r2SCAN+rVV10 predicts that the reaction As-As + HF → As-F + H-As of one molecule with one As-As bond in As2Se3 in the amorphous state (selected As–As bond, r = 2.57 Å, low TS energy, attacked As bound to 2 Se and 1 As, leaving As bound to 2 Se and 1 As at 93° and 104° to the bond) (remark: a learned potential made the glass; other bonds change too; the highest of 2 saddles; rough, as the saddle's unstable mode wasn't resolved) has a zero-point energy correction to the transition-state energy relative to the free gas and the empty glass of 0.03 eV.
r²SCAN predicts that an O atom (bonded to 2 In and 1 Ga; to 2 In, 1 Ga and 1 Zn without the defect; 2.74 Å from the defect) at an O vacancy holding one H (charge +1; as H on metal; the missing O was bonded to 2 In and 2 Zn; nearest metals Zn at 1.9 Å, In at 2.0 Å, Zn at 2.3 Å, In at 2.4 Å and Ga at 3.4 Å) in amorphous phase of InGaZnO4 (3 K/ps quench) (remark: such values missed their lab check; a learned potential made the glass) has a ¹⁷O quadrupolar coupling constant C_Q of -4.05 MHz and an EFG tensor asymmetry of 0.51.
r2SCAN+rVV10 gives the band of the bend of NH bonded to two Si (the lower in wavenumber of 2 such; one mode per cell) at the reacting site before the step N-H* + Hf(NMe2)4 → N-Hf(NMe2)3* + HNMe2 on amorphous Si3N4 with 4.3 NH2/nm² and 4.3 NH/nm² (1.2 nm² supercell) (remark: not checked against measurements; one small patch, and a learned potential made the glass) a surface-normal component of the infrared intensity per cell of 2.3 km/mol.
transition-state theory on rev-vdW-DF2//r2SCAN+rVV10 gives the reaction O-H* + O-AlCl2* → (O)2AlCl* + HCl (later ligand exchange; following O-H* + AlCl3 → O-AlCl2* + HCl; the grafted Al is bonded to one O and two OH of the surface) on a-Ta2O5 with 4.7 OH/nm² (surface cell area 1.27 nm²) (remark: r2SCAN+rVV10 missed its lab check on barriers; one patch of a glass that a learned potential made; the products lie above the transition state) a log10[k(100 °C)/s⁻¹] of 1.1, a log10[k(200 °C)/s⁻¹] of 3.7, a log10[k(300 °C)/s⁻¹] of 5.3 and a log10[k(400 °C)/s⁻¹] of 6.5.